Computed values

## W2S5O (C2/m)
revTPSS results
remark: doubtful: it includes the strain energy of another functional's geometry
ΔE_mix vs. P4/nmm WO3 and P4/nmm WS3: 18.01 meV/atom